Experimentally, GaCuS2 (gallite, I-42d) has a density of 4.36 g/cm³. We ran DFT (PBE) on trigonal GaCuS₂ [P3m1] and found that its unit cell dimension a is 3.800 angstrom, its c-axis lattice parameter is 6.228 angstrom, its crystallographic density D_x is 4.209 g/cm^3, its average nearest-neighbor distance is 2.270 angstrom, its shortest S nearest-neighbour distance is 2.228 angstrom and its first-shell S bond distance (max.) is 2.422 angstrom.

We ran DFT (PBEsol) on tetragonal HgMn₂Te₃ [I-4m2] (no spin) and found that its unit cell dimension a is 4.112 angstrom, its crystallographic density D_x is 7.258 g/cm^3 and its average nearest-neighbor distance is 2.519 angstrom.